{"compound": "trigonal TiCu2F8 (titanium copper fluoride)", "space_group": "P-3m1, #164", "method": "BLYP", "N(E) within ~0.4 eV of EF [states/eV per atom]": 0.980, "near-EF spin polarization [%]": -28.00, "largest local spin magnetic moment μ_spin [μ_B]": 0.324}
{"compound": "CeTe2", "space_group": "P4/nmm", "method": "HSE06", "remark": "doubtful: the run may have ended in a false, metastable or unconverged electronic or spin state", "N(E) within ~0.4 eV of EF [states/eV per atom]": 0.875, "near-EF spin polarization [%]": 87.28}